Task: estimate the r²SCAN result for a Ga atom (bonded to 4 O; 2.88 Å from the defect) at an O vacancy (charge +2; the missing O was bonded to 2 In, 1 Ga and 1 Zn; nearest metals In at 2.4 Å, In at 2.5 Å, Zn at 2.5 Å, Ga at 2.9 Å and Ga at 3.4 Å) in amorphous phase of InGaZnO4 (3 K/ps quench) (remark: such values missed their lab check; a learned potential made the glass).
Answer: ⁷¹Ga QCC (C_Q) 22.0 MHz and quadrupolar asymmetry parameter η_Q 0.72